Computed values

* TiTaCoAl$_3$ (No. 38), +0.75% biaxial strain in the (010) plane: PET-OMat-S (machine-learned potential) total energy per atom referenced to zero strain 0.839 meV per atom, mean biaxial stress (tension positive) 1.245 GPa
* Janus SnSSe (No. 156), +3.6% uniaxial strain along [11-20]: PBEsol+D3 total energy per atom referenced to zero strain 8.708 meV per atom, uniaxial stress (tension positive) 3.195 GPa
* Co$_4$GeSi$_3$ (No. 146), -1.5% biaxial strain in the (0001) plane: SevenNet-0 (machine-learned potential) total energy per atom referenced to zero strain 5.064 meV per atom, mean biaxial stress (tension positive) -4.854 GPa
* Mo4S7Se (P3m1), -4.5% biaxial strain in the (0001) plane: PBE+D3(BJ) total energy per atom referenced to zero strain 68.05 meV per atom, mean biaxial stress (tension positive) -14.65 GPa
* TaNb3C4 (P-6m2), +0.8% biaxial strain in the (0001) plane: CHGNet 0.3.0 (machine-learned potential) total energy per atom referenced to zero strain 1.872 meV per atom, mean biaxial stress (tension positive) 2.896 GPa
* Ge$_9$Si (No. 160), +2.4% biaxial strain in the (0001) plane: GFN1-xTB (tight binding) total energy per atom referenced to zero strain 11.18 meV per atom, mean biaxial stress (tension positive) 2.957 GPa
* MgZnO$_2$ (No. 156), -3% uniaxial strain along [0001]: DFT (PBE) total energy per atom referenced to zero strain 3.952 meV per atom, uniaxial stress (tension positive) -2.952 GPa
* In$_2$Al$_3$As$_5$ (No. 119), +2.25% shear strain between [100] and [001]: DFT (PBEsol) total energy per atom referenced to zero strain 1.710 meV per atom, shearing stress 0.980 GPa
* zinc-blende GaAs (F-43m), -1.5% biaxial strain in the (110) plane: bond-order (force field) total energy per atom referenced to zero strain 4.795 meV per atom, mean biaxial stress (tension positive) -2.279 GPa
* Ga$_5$P$_2$As$_2$Sb (No. 160), +1.5% biaxial strain in the (0001) plane: GFN1-xTB (tight binding) total energy per atom referenced to zero strain 4.156 meV per atom, mean biaxial stress (tension positive) 1.779 GPa
* W3MoO12 (P4/mmm), +1% biaxial strain in the (001) plane: DFT (PBEsol) total energy per atom referenced to zero strain 4.956 meV per atom, mean biaxial stress (tension positive) 6.370 GPa
* SnPtS$_4$ (No. 156), -0.8% uniaxial strain along [11-20]: PET-OMat-S+D3(BJ) (machine-learned potential) total energy per atom referenced to zero strain 0.576 meV per atom, uniaxial stress (tension positive) -1.137 GPa